At the hybrid DFT (HSE06) level, Zn2GaBiO6 [R3] shows a calculated smallest direct gap of 2.031 eV.
According to hybrid DFT (HSE06), rhombohedral Cd2Pb2SnS5 [No. 160] has a calculated smallest direct gap of 1.083 eV.